Computed values

Compound, Symmetry, Theory, Result
monoclinic Ca₃Co₂Ga₃, "C2/m, no. 12", r²SCAN, net spin moment 0.0 μB/atom
Fe2HfIn, Pmma, r²SCAN, mean Fe Bader volume 13.6 Å3; mean Hf Bader volume 16.4 Å3; mean In Bader volume 23.4 Å3
orthorhombic KTlCdGeTe₄, "I222, no. 23", r²SCAN+rVV10, EFG tensor eigenvalue Vzz for Cd -3.33 ×10²¹ V/m²; η of the EFG at Cd 0.03; EFG tensor eigenvalue Vzz for Ge 0.46 ×10²¹ V/m²; η of the EFG at Ge 0.56; absolute value of eQV_zz/h at the germanium nucleus 2.16 MHz; highest zero-field quadrupole resonance frequency of the Ge nuclei 0.351 MHz
Au2P2S6, C2/m, r²SCAN+rVV10, total solar absorptance of an opaque surface 69 %; visible light transmission (VLT) through a 10 nm film 70 %; hyperbolic window width 0.72 eV; average imaginary part of the interband relative permittivity (800–2500 nm) 11
triclinic K₂GaNp₃O₁₂, "P-1, no. 2", r²SCAN+U, calculated energy band gap 1.5 eV
K2PbSnCl6, R3, r²SCAN+rVV10, E_form -1.7 eV/atom
C17H18N2O2, P-1, r²SCAN+rVV10, nearest-neighbour bond length d(C–H) 1.08 angstrom; nearest-neighbour bond length d(C–O) 1.23 angstrom; nearest-neighbour bond length d(C–N) 1.35 angstrom; nearest-neighbour C–C distance 1.36 angstrom
rhombohedral Na₄Sc₃UTe₈, "R-3m, no. 166", r²SCAN+rVV10, average volume per atom 30 Å3/atom
monoclinic KCuMoCl₆, "C2/c, no. 15", r²SCAN+U+rVV10, average volume per atom 26 Å3/atom
tetragonal VNi₂Ru, "I-4m2, no. 119", r²SCAN, real dielectric function ε1(633 nm) 5.1; imaginary permittivity ε″ at 633 nm 45
monoclinic PrPdSi, "P2₁/c, no. 14", r²SCAN, bulk modulus 102 GPa
hexagonal La₃Co₂In₄, "P-6, no. 174", r²SCAN, mean La Bader volume 23.8 Å3; mean Co Bader volume 20.2 Å3; mean In Bader volume 27.7 Å3
Gd(SH)2Cl, P21/m, r²SCAN+rVV10 shifted to the HSE06 gap, "direct absorption edge (α = 1 μm⁻¹) 3.50 eV; calculated optical absorption onset relative to Eg 0.16 eV; direct absorption edge (α = 10 μm⁻¹) 4.72 eV; linear absorption coefficient (direct transitions, 589 nm) 0.00 per μm; ideal solar cell efficiency for a 0.5 μm thick absorber with direct absorption only 1.3 %"
Na2LaAcSe4, P2/m, r²SCAN+rVV10, average QTAIM charge of Na 0.86 e; average QTAIM charge of La 1.85 e; average QTAIM charge of Ac 1.98 e; average QTAIM charge of Se -1.39 e
Ca5Mg, P4/mmm, r²SCAN, stiffness coefficient c11 35.0 GPa; stiffness coefficient c12 7.7 GPa; stiffness coefficient c13 18.3 GPa; stiffness coefficient c33 21.6 GPa; stiffness coefficient c44 19.6 GPa; stiffness coefficient c66 13.0 GPa
orthorhombic KCoNp₂S₄, "Cmcm, no. 63", r²SCAN shifted to the HSE06 gap, real part of the refractive index for E ∥ a at 589 nm 2.56; refractive index along the b axis at 589 nm 2.49; refractive index along the c axis at 589 nm 2.85